Simulation summary

Formula & Symmetry & System & Functional & Result & measured \\
\hline
NbBe2 & P63/mmc & (11-23) surface & r2SCAN+rVV10 & surface energy per unit area 2.94 J m-2 & - \\
In2 O6 Sn1 Zn1 & No. 73 & temperature: 300 & HSE06 & lattice thermal conductivity along the c axis at 300 K (BTE, HSE06) 5.35 W/(m K) & - \\
P1 Ti1 & No. 225 & wavelength: 633, thickness: 10 & r2SCAN & smallest eigenvalue of the plasma frequency tensor 5.80 eV; second-highest principal plasma energy divided by the highest 1; power reflection coefficient at 633 nm 52 %; plasmonic quality factor −ε1/ε2 at 633 nm 0.07; L* value 73; a* (+ red, − green) 4 & - \\
Pb9(ClO4)2F16 & R-3 & (10-11) surface & r2SCAN+rVV10 & surface energy per unit area 0.42 J m-2 & - \\
Cd1 Ga1 P1 S1 & No. 156 & temperature: 300 & r2SCAN & phonon thermal conductivity along the c axis at 300 K from r2SCAN Boltzmann transport calculations 17.79 W/(m K) & - \\
Zn2SnS4 & I-4 & start: r²SCAN, carriers: holes & G₀W₀@r2SCAN & minimum directional hole effective mass (G₀W₀) 0.90 m₀; hole mass mh at the G_0W_0 level (max. over directions) 1.16 m₀; assured valence-band density of states effective mass in the G0W0 approximation 1.31 m₀; p-type Fermi surface complexity factor Nv*K* from G0W0 1.6; assured Fermi surface complexity factor for holes from G0W0 1.6 & - \\
Cd1 Ga1 Sb1 Te1 & No. 160 & temperature: 300, grain: 50 & r2SCAN+rVV10 & phonon thermal conductivity along the c axis at 300 K from r2SCAN Boltzmann transport calculations 6.02 W/(m K); phonon thermal conductivity at 50 nm grain size normalized to the bulk value (r2SCAN with dispersion, 300 K) 45.1 % & - \\
Ag2 Mg1 S4 Si1 & No. 7 & carriers: electrons & HSE06 & smallest principal electron effective mass (HSE06) 0.24 m₀; largest principal electron effective mass (HSE06) 0.28 m₀; assured electron density-of-states effective mass (HSE06) 0.25 m₀; HSE06 conduction-band complexity factor 1; assured n-type complexity factor calculated with the HSE06 hybrid functional 1; HSE06 minimum direct CB1–CB2 splitting near the CBM 1.06 eV & - \\
Ru1 Te2 & No. 205 & - & r2SCAN & ΔEf -0.39 eV/atom & formation enthalpy -179 kJ/mol (pyrite type, 298 K) \\
Cu3 In1 Te4 & No. 156 & - & r2SCAN & V/N 27.8 Å^3/atom & - \\
RbPbIO6 & P312 & - & HSE06 & net magnetic moment μ 0.00 μB/atom & - \\
(130) Bi1 Ge1 La1 surface & No. 63 & - & r2SCAN+rVV10 & surface energy per unit area 0.88 J m-2 & - \\
thortveitite-type Y2Si2O7 & - & - & Meep, on r2SCAN with the gap of HSE06 & wire-grid polarizer extinction ratio at 193 nm 0.0 dB; wire-grid polarizer transmittance at 193 nm 96 % & - \\
Cu4 Er1 Ge2 & No. 136 & - & r2SCAN & a* minus b* in the CIE L*a*b* colour space -4.1 & - \\
LaEuAlO4 & I4mm & - & r2SCAN & net magnetic moment μ 0.00 μB/atom & - \\
F6 K4 Zn1 & No. 167 & - & strained cells' stresses (r2SCAN) & P-wave modulus (AMSET input) 64 GPa & - \\